GeSb2Se4 (R-3m) by r²SCAN+D4 -> density 5.81 g/cm³, energy above competing phases 33 meV/atom